Calculations on neutral V(Zr) (site 5 of 5) in ScZr₁₂Al₃ (P4/mmm, tetragonal) (32-atom cell, chemical potentials of the pure elements) with r²SCAN yield a defect formation enthalpy ΔHf of 2.37 eV. With PET-OMat-S+D3(BJ) (machine-learned potential), we obtain for neutral V(P) (site 4 of 6) in Ga₇AlP₈ (Pm, monoclinic) (32-atom cell, chemical potentials of the pure elements) a defect formation enthalpy ΔHf of 3.36 eV. With BLYP, we obtain for a neutral In-on-Te antisite (next to 1 Ga and 5 In) in In5Ga3Te8 (I4/mmm) (32-atom cell, from the pure elements) (remark: doubtful: it includes the strain energy of another functional's geometry) a defect formation enthalpy ΔHf of 0.65 eV. With r2SCAN+rVV10, we obtain for neutral V(O) in gold(III) oxide chloride (R-3, rhombohedral) (36-atom cell, chemical potentials of the pure elements) (remark: doubtful: it includes the strain energy of another functional's geometry) a defect formation enthalpy ΔHf of 1.92 eV.